Q: What does scalar-relativistic MP2 give for a two-atom system of uncharged Li and Hg in free space (lowest electronic state found, relative to the separate atoms) (remark: not checked against measurements)?
A: The V(r = 1.3 Å) is 12.92 eV, the V(r = 1.4 Å) is 9.127 eV, the V(r = 1.5 Å) is 6.506 eV, the V(r = 1.6 Å) is 4.673 eV, the V(r = 1.8 Å) is 2.389 eV and the V(r = 2 Å) is 1.158 eV.

Task: estimate the scalar-relativistic CCSD(T) result for a two-atom system of uncharged F and I in free space (lowest electronic state found, relative to the separate atoms) (remark: not checked against measurements).
Answer: V(r = 0.2 Å) 8668.3 eV, V(r = 0.25 Å) 5339.2 eV, V(r = 0.3 Å) 3527.5 eV, V(r = 0.35 Å) 2459.5 eV, V(r = 0.4 Å) 1762.7 eV and V(r = 0.45 Å) 1276.7 eV

Task: estimate the scalar-relativistic Hartree-Fock result for an isolated pair of neutral Li and Mn atoms (lowest electronic state found, relative to the separate atoms) (remark: not checked against measurements).
Answer: V(r = 0.3 Å) 708.6 eV, V(r = 0.35 Å) 482.3 eV, V(r = 0.4 Å) 340.7 eV, V(r = 0.45 Å) 249.2 eV, V(r = 0.5 Å) 188.0 eV and V(r = 0.6 Å) 113.8 eV

Q: What does scalar-relativistic r2SCAN give for a two-atom system of uncharged Zn and Y in free space (lowest electronic state found, relative to the separate atoms) (remark: not checked against measurements)?
A: The V(r = 1.2 Å) is 55.07 eV, the V(r = 1.3 Å) is 36.80 eV, the V(r = 1.4 Å) is 24.88 eV, the V(r = 1.5 Å) is 17.03 eV, the V(r = 1.6 Å) is 11.74 eV and the V(r = 1.8 Å) is 5.579 eV.

Q: What does scalar-relativistic ωB97M-V give for a two-atom system of uncharged F and Co in free space (lowest electronic state found, relative to the separate atoms) (remark: not checked against measurements)?
A: The V(r = 1.5 Å) is -3.054 eV.

Q: What does scalar-relativistic PBE0 give for a two-atom system of uncharged Si and Lu in free space (lowest electronic state found, relative to the separate atoms) (remark: not checked against measurements)?
A: The V(r = 0.25 Å) is 9381.7 eV, the V(r = 0.3 Å) is 5936.5 eV, the V(r = 0.35 Å) is 3950.1 eV, the V(r = 0.4 Å) is 2741.1 eV, the V(r = 0.45 Å) is 1955.9 eV and the V(r = 0.5 Å) is 1415.9 eV.

Q: What does scalar-relativistic MP2 give for a two-atom system of uncharged Tc and I in free space (lowest electronic state found, relative to the separate atoms) (remark: not checked against measurements)?
A: The V(r = 0.35 Å) is 8718.6 eV, the V(r = 0.4 Å) is 6007.9 eV, the V(r = 0.45 Å) is 4335.0 eV, the V(r = 0.5 Å) is 3228.4 eV, the V(r = 0.6 Å) is 1850.0 eV and the V(r = 0.7 Å) is 1068.2 eV.

Task: estimate the scalar-relativistic Hartree-Fock result for a two-atom system of uncharged Na and Al in free space (lowest electronic state found, relative to the separate atoms) (remark: not checked against measurements).
Answer: V(r = 0.8 Å) 94.94 eV, V(r = 0.9 Å) 58.34 eV, V(r = 1 Å) 37.40 eV, V(r = 1.1 Å) 25.10 eV, V(r = 1.2 Å) 17.63 eV and V(r = 1.3 Å) 12.88 eV

Q: What does scalar-relativistic LDA give for an isolated pair of neutral F and Cd atoms (lowest electronic state found, relative to the separate atoms) (remark: not checked against measurements)?
A: The V(r = 0.5 Å) is 859.7 eV, the V(r = 0.6 Å) is 475.0 eV, the V(r = 0.7 Å) is 275.9 eV, the V(r = 0.8 Å) is 166.8 eV, the V(r = 0.9 Å) is 103.2 eV and the V(r = 1 Å) is 64.42 eV.

Q: What does scalar-relativistic ωB97M-V give for a two-atom system of uncharged Xe and Ta in free space (lowest electronic state found, relative to the separate atoms) (remark: not checked against measurements)?
A: The V(r = 0.9 Å) is 488.2 eV, the V(r = 1 Å) is 316.3 eV and the V(r = 1.1 Å) is 209.2 eV.

Q: What does scalar-relativistic MP2 give for an isolated pair of neutral C and Cu atoms (lowest electronic state found, relative to the separate atoms) (remark: not checked against measurements)?
A: The V(r = 1.5 Å) is -1.485 eV.

Task: estimate the scalar-relativistic ωB97M-V result for an isolated pair of neutral In and Re atoms (lowest electronic state found, relative to the separate atoms) (remark: not checked against measurements; lacks spin-orbit coupling, which matters here).
Answer: V(r = 1.1 Å) 180.2 eV, V(r = 1.2 Å) 118.4 eV, V(r = 1.3 Å) 78.52 eV, V(r = 1.4 Å) 52.57 eV, V(r = 1.5 Å) 35.16 eV and V(r = 1.6 Å) 23.40 eV

Q: What does scalar-relativistic CCSD(T) give for a two-atom system of uncharged Fe and Pd in free space (lowest electronic state found, relative to the separate atoms) (remark: not checked against measurements)?
A: The V(r = 1.4 Å) is 17.59 eV, the V(r = 1.8 Å) is 0.507 eV and the V(r = 2 Å) is -1.288 eV.

Q: What does scalar-relativistic LDA give for a two-atom system of uncharged Se and Y in free space (lowest electronic state found, relative to the separate atoms) (remark: not checked against measurements)?
A: The V(r = 2.2 Å) is -5.591 eV.

Q: What does scalar-relativistic PBE0 give for a two-atom system of uncharged Zr and Lu in free space (lowest electronic state found, relative to the separate atoms) (remark: not checked against measurements)?
A: The V(r = 2.4 Å) is -1.530 eV.

Task: estimate the scalar-relativistic r2SCAN result for a two-atom system of uncharged Cl and Fe in free space (lowest electronic state found, relative to the separate atoms) (remark: not checked against measurements).
Answer: V(r = 0.5 Å) 861.9 eV, V(r = 0.6 Å) 499.2 eV, V(r = 0.7 Å) 283.2 eV, V(r = 0.8 Å) 160.1 eV, V(r = 0.9 Å) 95.31 eV and V(r = 1 Å) 59.79 eV

Q: What does scalar-relativistic PBE0 give for an isolated pair of neutral Ni and Se atoms (lowest electronic state found, relative to the separate atoms) (remark: not checked against measurements)?
A: The V(r = 1.2 Å) is 34.83 eV, the V(r = 1.3 Å) is 20.27 eV, the V(r = 1.4 Å) is 11.11 eV, the V(r = 1.5 Å) is 5.292 eV, the V(r = 1.6 Å) is 1.628 eV and the V(r = 1.8 Å) is -1.946 eV.

Q: What does scalar-relativistic ωB97M-V give for a two-atom system of uncharged Cl and Y in free space (lowest electronic state found, relative to the separate atoms) (remark: not checked against measurements)?
A: The V(r = 0.5 Å) is 1250.4 eV, the V(r = 0.6 Å) is 716.9 eV, the V(r = 0.7 Å) is 448.3 eV, the V(r = 0.8 Å) is 293.2 eV, the V(r = 0.9 Å) is 193.3 eV and the V(r = 1 Å) is 127.3 eV.

Q: What does scalar-relativistic PBE0 give for an isolated pair of neutral Cs and Pb atoms (lowest electronic state found, relative to the separate atoms) (remark: not checked against measurements; lacks spin-orbit coupling, which matters here)?
A: The V(r = 2 Å) is 10.08 eV, the V(r = 2.2 Å) is 4.821 eV, the V(r = 2.4 Å) is 2.111 eV, the V(r = 2.6 Å) is 0.702 eV, the V(r = 2.8 Å) is -0.392 eV and the V(r = 3 Å) is -0.994 eV.

Task: estimate the scalar-relativistic MP2 result for a two-atom system of uncharged Mn and Cu in free space (lowest electronic state found, relative to the separate atoms) (remark: not checked against measurements).
Answer: V(r = 0.8 Å) 202.4 eV, V(r = 0.9 Å) 123.1 eV, V(r = 1.2 Å) 30.38 eV, V(r = 1.3 Å) 20.22 eV, V(r = 1.4 Å) 12.78 eV and V(r = 1.5 Å) 7.968 eV

Q: What does scalar-relativistic Hartree-Fock give for an isolated pair of neutral Te and Hf atoms (lowest electronic state found, relative to the separate atoms) (remark: not checked against measurements; lacks spin-orbit coupling, which matters here)?
A: The V(r = 1.8 Å) is 11.80 eV, the V(r = 2 Å) is 3.448 eV, the V(r = 2.2 Å) is -0.398 eV and the V(r = 2.4 Å) is -1.847 eV.

Q: What does scalar-relativistic MP2 give for an isolated pair of neutral Kr and Re atoms (lowest electronic state found, relative to the separate atoms) (remark: not checked against measurements; lacks spin-orbit coupling, which matters here)?
A: The V(r = 1.8 Å) is 9.075 eV, the V(r = 2 Å) is 4.567 eV, the V(r = 2.2 Å) is 2.426 eV, the V(r = 2.4 Å) is 1.397 eV, the V(r = 2.6 Å) is 0.829 eV and the V(r = 2.8 Å) is 0.482 eV.

Q: What does scalar-relativistic ωB97M-V give for a two-atom system of uncharged Mg and Rh in free space (lowest electronic state found, relative to the separate atoms) (remark: not checked against measurements)?
A: The V(r = 0.5 Å) is 1042.4 eV, the V(r = 0.6 Å) is 588.3 eV, the V(r = 0.7 Å) is 355.2 eV, the V(r = 0.8 Å) is 222.6 eV, the V(r = 0.9 Å) is 141.9 eV and the V(r = 1 Å) is 90.22 eV.

Task: estimate the scalar-relativistic Hartree-Fock result for an isolated pair of neutral Zn and I atoms (lowest electronic state found, relative to the separate atoms) (remark: not checked against measurements).
Answer: V(r = 0.7 Å) 759.0 eV, V(r = 0.8 Å) 462.8 eV, V(r = 0.9 Å) 282.0 eV, V(r = 1 Å) 173.7 eV, V(r = 1.1 Å) 109.4 eV and V(r = 1.2 Å) 70.52 eV